{"compound": "wurtzite AlN", "space_group": "P63mc", "system": "Ni on Al's site, charge -2, spin 1/2, about Cs symmetry, nucleus: N with 3 Al at 1.81 to 1.83 Å and 1 Ni at 2.07 Å, 2.07 Å from the atom with the most spin, mean of 2 alike", "method": "r2SCAN on HSE06 geometries", "remark": "the sign means little, as η is near 1", "quadrupole coupling eQVzz/h of ¹⁴N [MHz]": 0.51}
{"compound": "wurtzite GaN", "space_group": "P63mc", "system": "Al on Ga's site next to Li on Ga's site, charge -1, spin 1/2, about C1 symmetry, nucleus: N with 4 Ga at 1.95 to 1.96 Å, 2.99 Å from the atom with the most spin, the lower in isotropic coupling's size of 2 such", "method": "r2SCAN on HSE06 geometries", "quadrupole coupling eQVzz/h of ¹⁴N [MHz]": 0.22, "net spin on the atom (in its Voronoi cell) [electrons]": 0.048}